DFT results

GGA-PBEsol predicts that Mn2Ir4TlAl (P4/mmm) (remark: not the ground state; without LO-TO splitting) has a highest optical phonon frequency at Γ of 358 cm^-1.
GGA-PBEsol gives GePtTa (Pnma, no. 62) (remark: without LO-TO splitting) a highest optical phonon frequency at Γ of 278 cm^-1.